| compound | space group | theory | shear modulus [GPa] | Young modulus [GPa] |
|---|---|---|---|---|
| Li4Sr3Si2N6 | C2/m, #12 | DFT (r2SCAN) | 67 | 164 |
| Rh36IrSn23 | R3, #146 | DFT (PBEsol) | 46 | 126 |